Computed values

Task: estimate the r²SCAN+U+rVV10 result for CdNiO3 [R-3].
Answer: shear modulus 57 GPa and Young's modulus 156 GPa

Task: estimate the r²SCAN+rVV10 result for Si2Te3 [C2/m] (temperature: 300).
Answer: lattice thermal conductivity along c at 300 K by the Boltzmann equation in r2SCAN 0.45 W/(m K)